Calculated properties

[r2SCAN] ThV2Si2 (103) surface in I4/mmm: workfunction = 3.7 eV